{"compound": "KNbOI4", "space_group": "C2", "method": "optB86b-vdW", "ρ_calc [g/cc]": 4.80, "ΔE vs. competing phases [meV/atom]": 12}
{"compound": "scandium tungsten silicide (ScWSi)", "space_group": "Pnma", "method": "r2SCAN+rVV10", "ρ_calc [g/cc]": 8.50, "ΔE vs. competing phases [meV/atom]": 15, "atomisation energy per atom [eV per atom]": 6.39, "density of states at the Fermi level [per eV per atom]": 0.41}
{"compound": "Y4AgSe3", "space_group": "R-3m", "method": "r2SCAN+rVV10", "ρ_calc [g/cc]": 5.99, "ΔE vs. competing phases [meV/atom]": 36, "atomisation energy per atom [eV per atom]": 5.16, "density of states at the Fermi level [per eV per atom]": 0.42}
{"compound": "ordered BeSn₀.₅Ge₀.₅P₂", "space_group": "I4̄", "method": "r2SCAN+rVV10", "ρ_calc [g/cc]": 3.73, "ΔE vs. competing phases [meV/atom]": 12, "atomisation energy per atom [eV per atom]": 4.00}
{"compound": "Ti2Se", "space_group": "Pnnm", "method": "r2SCAN+rVV10", "ρ_calc [g/cc]": 6.01, "ΔE vs. competing phases [meV/atom]": -26, "atomisation energy per atom [eV per atom]": 5.14, "density of states at the Fermi level [per eV per atom]": 0.64}
{"compound": "intermetallic SrIr₂Zn₉", "space_group": "I4₁/amd", "method": "r2SCAN", "ρ_calc [g/cc]": 9.10, "ΔE vs. competing phases [meV/atom]": -5, "atomisation energy per atom [eV per atom]": 2.73, "density of states at the Fermi level [per eV per atom]": 0.37}
{"compound": "intermetallic CaNiAl₂", "space_group": "Cmcm", "method": "r2SCAN", "ρ_calc [g/cc]": 3.41, "ΔE vs. competing phases [meV/atom]": -18, "atomisation energy per atom [eV per atom]": 3.98, "density of states at the Fermi level [per eV per atom]": 0.45}
{"compound": "intermetallic ScCo₄₇Ga₁₆", "space_group": "Fmm2", "method": "r2SCAN", "ρ_calc [g/cc]": 8.77, "ΔE vs. competing phases [meV/atom]": 23, "atomisation energy per atom [eV per atom]": 4.34, "density of states at the Fermi level [per eV per atom]": 0.61}
{"compound": "intermetallic Sc₅Pb₃", "space_group": "P6₃/mcm", "method": "r2SCAN", "ρ_calc [g/cc]": 7.24, "ΔE vs. competing phases [meV/atom]": -71, "atomisation energy per atom [eV per atom]": 4.17, "density of states at the Fermi level [per eV per atom]": 0.57}
{"compound": "Cu₂InBSe₄", "space_group": "I4̄", "method": "PBEsol", "ρ_calc [g/cc]": 5.86, "ΔE vs. competing phases [meV/atom]": 44}
{"compound": "GdCd2Sn", "space_group": "I4/mmm", "method": "r2SCAN", "ρ_calc [g/cc]": 8.27, "ΔE vs. competing phases [meV/atom]": 262, "atomisation energy per atom [eV per atom]": 2.54, "density of states at the Fermi level [per eV per atom]": 0.70}
{"compound": "c-boron nitride", "method": "r2SCAN", "ρ_calc [g/cc]": 3.50, "ΔE vs. competing phases [meV/atom]": 59, "atomisation energy per atom [eV per atom]": 6.81, "experiment": "density 3.43 g/cm³ (cubic (cBN), 293 K), cohesive energy 6.5 eV per atom (cubic, corrected for zero-point energy)"}
{"compound": "Cu₂MgSiTe₄", "space_group": "I4̄2m", "method": "r2SCAN+rVV10", "ρ_calc [g/cc]": 5.23, "ΔE vs. competing phases [meV/atom]": 25, "atomisation energy per atom [eV per atom]": 3.43}
{"compound": "intermetallic WRu₇", "space_group": "Fm3̄m", "method": "r2SCAN", "ρ_calc [g/cc]": 13.37, "ΔE vs. competing phases [meV/atom]": 112, "atomisation energy per atom [eV per atom]": 6.43, "density of states at the Fermi level [per eV per atom]": 1.07}
{"compound": "CdAl4As4Se", "space_group": "R3m", "method": "r2SCAN", "ρ_calc [g/cc]": 4.18, "ΔE vs. competing phases [meV/atom]": 11, "atomisation energy per atom [eV per atom]": 3.59}
{"compound": "AlGeTe₃", "space_group": "P3̄1m", "method": "r2SCAN+rVV10", "ρ_calc [g/cc]": 5.37, "ΔE vs. competing phases [meV/atom]": -2, "atomisation energy per atom [eV per atom]": 3.36}